{"compound": "a-InGaZnO₄ obtained at a quenching rate of 270 K ps⁻¹", "system": "Ga atom (bonded to 4 O; 3.38 Å from the defect) at an O vacancy (charge 0; the missing O was bonded to 1 In, 1 Ga and 2 Zn; nearest metals In at 1.6 Å, Zn at 1.8 Å, Ga at 2.3 Å, Zn at 2.8 Å and Ga at 3.4 Å)", "method": "LAK on r2SCAN geometries", "remark": "such values missed their lab check; a learned potential made the glass", "⁷¹Ga quadrupole coupling constant (C_Q) [MHz]": 18.4}